DFT results

HSE06 hybrid DFT gives the (11-20) surface of Pb3Sn2STe4 (R3m) (6.7 Å film) an electron affinity of 3.9 eV.

r2SCAN meta-GGA gives orthorhombic ordered Cs2La2Bi2Se0.5S0.5 (Cmmm) a mean distance from Se to its 4 nearest neighbours of 2.883 Å.

r2SCAN+D3(BJ)-ATM gives orthorhombic scandium copper boride (ScCuB) (Cmcm) a formation energy of -0.5 eV/atom.

r2SCAN meta-GGA predicts that tetragonal Co-Ni compound Co2Ni3 (001) (I4/mmm) (17.5-Å-thick slab) has a work function of 4.6 eV.

MACE-MPA-0 (machine-learned potential) predicts that the neutral v_La defect in tetragonal lanthanum cobalt palladium carbide (La2CoPdC) (P4/mmm) (pure-element reservoirs, 30-atom supercell) has a formation energy of 2.2 eV.

r2SCAN meta-GGA predicts that tetragonal Sc-Ni-Zn compound Sc4Ni5Zn (P4/mmm) has a density of states within about 0.4 eV of the Fermi level of 0.611 states/eV per atom.

PET-OMAD-S (machine-learned potential) gives the (10-10) surface of Mg6La2Ge3 (P-62m) (7.1 Å film) a surface energy of 0.8 J/m2.

DFT (PBEsol) gives trigonal Fe3LaCaSrO9 (P3m1) a density of states within about 0.4 eV of the Fermi level of 0.327 states/eV per atom, a spin polarisation near the Fermi level of -52.37 % and a largest spin moment on one atom of 2.664 μB.

DFT (PBEsol) predicts that the Sn_Ga defect (site 1 of 2) in tetragonal Fe-Ir-Zn-Ga compound FeIr4ZnGa2 (P4/mmm) (1 in every 8 substituted) has a substitution energy of 1.0 eV.

DFT (PBEsol) gives CsKNH5 (Cm) a bulk modulus of 11 GPa.

PBEsol+DMFT predicts that a (100) slab of tetragonal yttrium cobalt ruthenium germanide (YCoRuGe2) (I-4m2) (4.0-Å-thick slab) has a largest lasting moment of a d shell in the paramagnet of 0.591 μB, a largest instantaneous moment of a d shell of 1.509 μB and a mass enhancement of the quasiparticles of 1.607.

HSE06 hybrid DFT gives the Y_Hf defect in tetragonal scandium hafnium phosphide (ScHfP2) (I41/amd) (1 in every 8 substituted) a density of states within about 0.4 eV of the Fermi level of 0.250 states/eV per atom.

HSE06+D3(BJ) predicts that triclinic ordered GeTe0.75S0.25Se (P1) has a calculated band gap of 1.4 eV.

DFT (PBEsol) gives Ti6Mo2SiC3 (C2) a density of states within about 0.4 eV of the Fermi level of 0.629 states/eV per atom.

DFT-LDA predicts that the Ta_Ca defect in tetragonal Sr-Ca-Au compound Sr2CaAu2 (P4/mbm) (1 in every 6 substituted) has a density of states within about 0.4 eV of the Fermi level of 0.660 states/eV per atom.

MACE-MPA-0 (machine-learned potential) gives the (101) surface of La4PdNi (P4/mcc) (4.7 Å film) a surface energy of 0.6 J/m2.

DD-RSH-CAM predicts that Ga substituting for B in chalcopyrite CuBSe2 (I-42d) (1 in 8) has a calculated widest gap near the Fermi level of 2.735 eV and a calculated gap between filled and empty levels of 2.735 eV.

r2SCAN meta-GGA gives Ta5Nb4Ru (P4/mmm) a calculated band gap of 0.0 eV.

HSE06 hybrid DFT gives a (11-20) slab of trigonal iridium silicide (Ir3Si2) (P-3m1) (4.0-Å-thick slab) a work function of 5.2 eV.

r2SCAN meta-GGA gives the neutral v_Sb defect (6-fold site) in orthorhombic barium mercury antimonide (Ba2HgSb2) (Cmc21) (pure-element reservoirs, 30-atom supercell) (remark: doubtful) a formation energy of 1.6 eV.

HLE17 gives the Pt_Ir defect in tetragonal cesium iridium oxide (Cs3IrO4) (I4/mmm) (1 in every 4 substituted) a net spin moment of the cell of 9.01 μB and a largest spin moment on one atom of 0.930 μB.

DFT-LDA gives Cs2PbF2Cl2 (I4/mmm) a calculated band gap of 3.1 eV.

optPBE-vdW predicts that a (100) slab of tetragonal calcium cobalt arsenide (CaCo2As2) (P4/nmm) (6.1-Å-thick slab) has a density of states within about 0.2 eV of the Fermi level of 0.786 states/eV per atom and a largest spin moment on one atom of 0.000 μB.

r2SCAN meta-GGA predicts that tetragonal RuBaPF (P4/nmm) (remark: doubtful) has a density of states within about 0.4 eV of the Fermi level of 0.279 states/eV per atom.